| formula | space group | case | functional | remark | emission peak if radiative (hole capture at charge -3) [eV] |
|---|---|---|---|---|---|
| HfZrO4 | P-1 | substitutional Ag impurity at the Zr site, an ordered alloy | r²SCAN with HSE06 band edges | such peaks were too low in GaN | 2.07 |